- K2Ni2C12O12·2H2O (P21/c): r2SCAN meta-GGA elongation of the equilibrium crystal habit 1.37, flatness of the minimum-surface-energy crystal shape 1.465, largest {hkl} Wulff area fraction 33 %, mean specific surface energy of the Wulff polyhedron 0.43 J/m^2, energy of formation for a particle 5 nanometres in size -0.979 eV atom⁻¹, sphericity (Wulff construction) 0.85
- SrV2O5 (Pmmn): r2SCAN+U E_f(V_O) at the surface 4.40 eV
- Hf6C5S (C2/m): r2SCAN meta-GGA V/N 13 Å^3/atom
- Ti3C2P (P63/mmc), (11-20) surface: r2SCAN meta-GGA (remark: on (11−20), next to Ti) r2SCAN E_act for H2_ads dissociation 0.06 eV, energy of the H2 dissociation transition state with the r2SCAN functional -0.29 eV